Calculated properties

## Cu(hfac)2/H2O thermal ALD of Cu on Cu(111), doses: 10 Pa for 2 s then 100 Pa for 10 s, with 5 s purges, hfac: hexafluoroacetylacetonate
a mean-field microkinetic model on optB88-vdW//rev-vdW-DF2 (worse than guessing on published processes) results
remark: this model missed its lab check; the precursor already loosens a ligand as it lands; the model has no sink for the precursor's carbon, so any that stays limits growth; saturation is unsure, as dense layers rebuild the surface; self-limited growth, with solid C favoured
net Cu gain per ALD cycle at a substrate temperature of 400 °C: 0.47 atoms/nm²